Calculated properties

Q: What does WC give for CoPt₈ in I4/mmm?
A: The total magnetic moment per atom is 0.43 μB per atom.

Task: estimate the r2SCAN+D3(BJ) result for HfVI₆ in C2/m.
Answer: total magnetic moment per atom 0.00 μB per atom

Task: estimate the HSE06 result for FeCoB in Ima2.
Answer: total magnetic moment per atom 1.58 μB per atom

Task: estimate the r²SCAN result for Ag₂NiO₂ in R3̄m.
Answer: total magnetic moment per atom 0.21 μB per atom

Task: estimate the r2SCAN+SOC result for MoRuIrO₆ in P3m1 (biaxially strained by +1% in the (0001) plane).
Answer: total magnetic moment per atom 0.21 μB per atom

Q: What does r²SCAN give for Ta5Co in P2/m?
A: The total magnetic moment per atom is 0.15 μB per atom.

Task: estimate the r2SCAN+SOC result for KGdTe2 in R-3m (+0.8% uniaxial strain along [0001]).
Answer: total magnetic moment per atom 1.74 μB per atom

Q: What does HSE06 give for Hf2Mn3Ir in R-3m (-3% biaxial strain in the (11-20) plane) (remark: not the ground state)?
A: The total magnetic moment per atom is 1.38 μB per atom.